Sr2NiOsO6 (R-3)
functional: r²SCAN+U
Fermi-level DOS including spin-orbit effects: 0.40 per eV per atom